With HSE, we obtain for a Ge dangling bond (backed by two Si and one Ge) with P in place of the Ge near the interface of SiO2 on relaxed Si0.25Ge0.75(001) (1.4 Å into the Si0.25Ge0.75 from interface 1) (remark: one site in one model; shallow levels aren't counted) a stable charge across the gap of Si0.25Ge0.75 of 0.00 e.